DFT results

At the r2SCAN ΔSCF on r2SCAN+rVV10 geometries level, a C atom (in C2H3O2; bonded to 3 H and C) of the adsorbed product of the step OH* + AcOH → OAc* + H2O on hydroxylated wurtzite ZnO(0001), with 5.6 bridging OH per nm² (coverage 0.92 per nm²) (remark: the slab has an unscreened polarization field; the slab's own field lowers the top's lines by roughly 0.2 eV against the substrate's; the product may have lower forms) shows a C 1s binding energy (referenced to the vacuum level of the adsorbate-free surface, calibrated to one measured line) of 288.79 eV.

According to HSE06 ΔSCF on r2SCAN+rVV10 geometries, a C atom (bonded to 3 H and C; one of 2 alike) of intact adsorbed acetone on monoclinic HfO2 (-111) surface after fluorination (18.3 × 10¹⁴ F atoms/cm²) (areal coverage of 0.76 per square nanometer) (remark: its lab check passed, but had no case like this; the surface is metastable, as it has a lower form; a bond of the surface opens) has a C 1s binding energy (referenced to the vacuum level of the adsorbate-free surface, calibrated to one measured line) of 291.70 eV.

According to PBEsol ΔSCF on r2SCAN+rVV10 geometries, a C atom (bonded to H and 2 C; one of 2 alike) of intact adsorbed MgCp2 on bare, unpassivated (110) GaAs (areal coverage of 0.74 per square nanometer) (remark: its lab check passed, but had no case like this; partly dissociated, with a bond stretched by over 18%) has a C 1s binding energy (referenced to the vacuum level of the adsorbate-free surface, calibrated to one measured line) of 288.83 eV.

At the PBEsol ΔSCF on r2SCAN+rVV10 geometries level, a C atom (bonded to 3 H and N; one of 6 alike) of intact adsorbed ZrCp(NMe2)3 on clean (111) surface of copper (areal coverage of 0.67 per square nanometer) (remark: its lab check passed, but had no case like this) shows a C 1s binding energy (referenced to the Fermi level, calibrated to one measured line) of 285.42 eV.

According to r2SCAN ΔSCF on r2SCAN+rVV10 geometries, a C atom (in C2H5S; bonded to 3 H and C) of reacted EtSH (split into C2H5S (on Ti) and H (on Ti)) on bare Ti(0001) (coverage 0.84 per nm²) (remark: its lab check passed, but had no case like this; other products may be lower) has a C 1s binding energy (referenced to the Fermi level, calibrated to one measured line) of 285.26 eV.

According to HSE06 ΔSCF on r2SCAN+rVV10 geometries, a C atom (bonded to H and 2 C; one of 5 alike) of intact adsorbed aniline on bare β-Si3N4(10-10) (coverage 0.76 per nm²) (remark: its lab check passed, but had no case like this; at best metastable, as a reacted form is lower; a bond of the surface opens; less sure, as electrons probably drifted into a level that the hole pulls down) has a C 1s binding energy (referenced to the vacuum level of the adsorbate-free surface, calibrated to one measured line) of 291.59 eV.

According to HSE06 ΔSCF on r2SCAN+rVV10 geometries, a C atom (in C4H10N; bonded to 2 H, N and C; one of 2 alike) of the adsorbed product of the step SiH2(NEt2)2 → SiH2(NEt2)* + NEt2* on bare Ge(100), with buckled dimers (p(2×2)) (coverage 0.78 per nm²) (remark: its lab check passed, but had no case like this; the product may have lower forms) has a C 1s binding energy (referenced to the vacuum level of the adsorbate-free surface, calibrated to one measured line) of 290.15 eV.

According to PBEsol ΔSCF on r2SCAN+rVV10 geometries, a C atom (bonded to 3 H and Al; C-Al 1.95 Å) of intact adsorbed AlMe3 on Si(100)-(2×1) with two F atoms per dimer, one at each end (areal coverage of 0.85 per square nanometer) (remark: its lab check passed, but had no case like this; at best metastable, as a reacted form is lower) has a C 1s binding energy (referenced to the vacuum level of the adsorbate-free surface, calibrated to one measured line) of 288.52 eV.

According to HSE06 ΔSCF on r2SCAN+rVV10 geometries, a surface C atom (bonded to 3 H, and to O of the adsorbate; level with the adsorbate-free surface's top heavy atom) beside reacted O3 (turned into CH3O3 (with CH3 from the slab, on Si)) on amorphous SiO2 terminated with 2.1 OSiMe3 and 2.1 OH per nm² (areal coverage of 0.69 per square nanometer) (remark: its lab check passed, but had no case like this; one small patch, and a learned potential made the glass; the surface is metastable, as it has a lower form; other products may be lower) has a C 1s binding energy (referenced to the vacuum level of the adsorbate-free surface, calibrated to one measured line) of 291.20 eV.

At the r2SCAN ΔSCF on r2SCAN+rVV10 geometries level, a C atom (in CH3O; bonded to 3 H and O) of the adsorbed product of the step MeOH → OMe* + H* (MeOH dissociates at a bond to H) on pristine (110) facet of rutile-type TiO2 (areal coverage of 0.87 per square nanometer) (remark: the product may have lower forms) shows a C 1s binding energy (referenced to the vacuum level of the adsorbate-free surface, calibrated to one measured line) of 291.93 eV.

At the r2SCAN ΔSCF on r2SCAN+rVV10 geometries level, a C atom (bonded to 3 H and N; C-N 1.43 Å) of intact adsorbed Ta(NMe2)5 on bare monoclinic ZrO2(-111) (coverage 0.75 per nm²) (remark: its lab check passed, but had no case like this; partly dissociated, with a bond stretched by over 18%) shows a C 1s binding energy (referenced to the vacuum level of the adsorbate-free surface, calibrated to one measured line) of 290.76 eV.

According to PBEsol ΔSCF on r2SCAN+rVV10 geometries, a C atom (bonded to H and 2 C; C-C 1.38 to 1.43 Å) of intact adsorbed Ru(EtCp)2 on bare Si0.5Ge0.5(100) in the p(2×2) buckled-dimer reconstruction (areal coverage of 0.82 per square nanometer) (remark: its lab check passed, but had no case like this; one random arrangement of the alloy; partly dissociated, with a bond stretched by over 18%; less sure, as electrons probably drifted into a level that the hole pulls down) has a C 1s binding energy (referenced to the vacuum level of the adsorbate-free surface, calibrated to one measured line) of 289.06 eV.

At the RPBE ΔSCF on r2SCAN+rVV10 geometries level, a C atom (in C10H9Co2O4; bonded to O and Co, and to Ir of the surface; one of 2 alike) of reacted dicobalt hexacarbonyl tert-butylacetylene (split into C10H9Co2O4 (on Ir), 2 × CO (on Ir) and H (on Ir)) on bare Ir(111) (coverage 0.63 per nm²) (remark: its lab check passed, but had no case like this; other products may be lower) shows a C 1s binding energy (referenced to the Fermi level, calibrated to one measured line) of 285.50 eV.

According to PBEsol ΔSCF on r2SCAN+rVV10 geometries, a C atom (bonded to 3 H and N; one of 2 alike) of intact adsorbed SiH3(NMe2) on clean (110) surface of molybdenum (areal coverage of 0.89 per square nanometer) (remark: its lab check passed, but had no case like this; at best metastable, as a reacted form is lower) has a C 1s binding energy (referenced to the Fermi level, calibrated to one measured line) of 285.42 eV.

According to LAK ΔSCF on r2SCAN geometries, a C atom (bonded to 6 Ti at 2.02 to 2.10 Å; 2.9 Å from the defect's centre; 2.0 Å into the electrode from the electrode's other outer plane) at interstitial H (4.1 Å into the electrode from the electrode's outer plane) in a stack of monoclinic HfO2(001) between Ti3AlC(001) electrodes (remark: atoms' shifts narrowly missed their lab check; one small model of the interface; the stack's own moments are left out) has a C 1s BE (vs. EF, calibrated to one measured line) of 282.05 eV and a C 1s core-electron binding energy (CEBE) minus its mean inside the electrode without the defect of 0.04 eV.

At the HSE06 ΔSCF on r2SCAN+rVV10 geometries level, a C atom (in a molecule with no bond to the surface; bonded to 2 H, N and C; one of 4 alike) of intact adsorbed SiH2(NEt2)2 on α-Al2O3 (0001) (hydroxylated, bridging OH: 15.3 nm⁻²) (areal coverage of 0.73 per square nanometer) (remark: its lab check passed, but had no case like this) shows a C 1s binding energy (referenced to the vacuum level of the adsorbate-free surface, calibrated to one measured line) of 290.11 eV.

According to RPBE ΔSCF on r2SCAN+rVV10 geometries, a C atom (in C14H18Ru; bonded to 3 C and Ru) of reacted Ru(EtCp)2 (rearranged) on bare Ru(0001) (coverage 0.99 per nm²) (remark: its lab check passed, but had no case like this; other products may be lower; a charge-transfer final state, so the main line may lie higher) has a C 1s binding energy (referenced to the Fermi level, calibrated to one measured line) of 284.67 eV.

At the HSE06 ΔSCF on r2SCAN+rVV10 geometries level, a C atom (in C8H21N2Si; bonded to 3 H and C; one of 5 alike) of reacted SiH2(NHtBu)2 (split into C8H21N2Si (on Cu and O) and OH (with O from the slab, with no bond to the surface)) on bare, unpassivated (111) Cu2O (areal coverage of 0.81 per square nanometer) (remark: its lab check passed, but had no case like this; another termination may be more stable; the surface is metastable, as it has a lower form; includes a rearrangement of the slab; other products may be lower) shows a C 1s binding energy (referenced to the vacuum level of the adsorbate-free surface, calibrated to one measured line) of 289.80 eV.

According to RPBE ΔSCF on r2SCAN+rVV10 geometries, a C atom (bonded to 3 H and Al) of intact adsorbed AlMeCl2 on adsorbate-free CoSi2(111) cut to expose an intact Si-Co-Si sandwich layer (areal coverage of 0.91 per square nanometer) (remark: its lab check passed, but had no case like this; at best metastable, as a reacted form is lower) has a C 1s binding energy (referenced to the Fermi level, calibrated to one measured line) of 283.16 eV.

At the RPBE ΔSCF on r2SCAN+rVV10 geometries level, a C atom (in C5H5; bonded to H and 2 C, and to Ta of the surface) of the adsorbed product of the step RuCp2 → Ru(C5H5)* + C5H5* on clean (110) surface of tantalum (areal coverage of 0.81 per square nanometer) (remark: its lab check passed, but had no case like this; the product may have lower forms) shows a C 1s binding energy (referenced to the Fermi level, calibrated to one measured line) of 283.90 eV.

At the PBEsol ΔSCF on r2SCAN+rVV10 geometries level, a C atom (in C9H17N2Zr; bonded to H, 2 C and Zr; one of 5 alike) of the adsorbed product of the step O-H* + ZrCp(NMe2)3 → O-Zr(C5H5)(NMe2)2* + HNMe2 on (010) β-Ga2O3 hydroxylated to 5.8 bridging and 5.8 terminal OH/nm² (areal coverage of 0.73 per square nanometer) (remark: its lab check passed, but had no case like this; the product may have lower forms) shows a C 1s binding energy (referenced to the vacuum level of the adsorbate-free surface, calibrated to one measured line) of 289.56 eV.

According to r2SCAN ΔSCF on r2SCAN+rVV10 geometries, a C atom (in CF; bonded to F, and to 4 W of the surface) of reacted CF2 (split into CF (on W) and F (on W)) on clean (110) surface of tungsten (areal coverage of 0.88 per square nanometer) (remark: its lab check passed, but had no case like this; other products may be lower) has a C 1s binding energy (referenced to the Fermi level, calibrated to one measured line) of 284.52 eV.

According to r2SCAN ΔSCF on r2SCAN+rVV10 geometries, a C atom (in C5H16NSi2; bonded to 3 H and Si; one of 5 alike) of reacted SiMe3(NHSiMe3) (split into C5H16NSi2 (on Co) and CH3 (on Co)) on bare Co(0001) (coverage 0.68 per nm²) (remark: its lab check passed, but had no case like this; other products may be lower) has a C 1s binding energy (referenced to the Fermi level, calibrated to one measured line) of 283.65 eV.

At the r2SCAN ΔSCF on r2SCAN+rVV10 geometries level, a C atom (in CH3; bonded to 3 H, and to Pd of the surface; one of 2 alike) of reacted InMe3 (split into CH3In (on Pd) and 2 × CH3 (on Pd)) on clean (111) surface of palladium (areal coverage of 0.95 per square nanometer) (remark: its lab check passed, but had no case like this; other products may be lower) shows a C 1s binding energy (referenced to the Fermi level, calibrated to one measured line) of 282.89 eV.